Computed values

compound & case & method & remark & standard deviation over sites of the transition level above valence band (+1/0) [eV] & standard deviation over sites of the transition level above valence band (0/-1) [eV] & standard deviation over sites of the transition level above valence band (+1/-1) [eV] \\
\hline
a-InGaZnO4 & Pb(Ga) & HSE06 & this method failed its lab check; a learned potential made the glass & 0.25 & 0.19 & 0.19 \\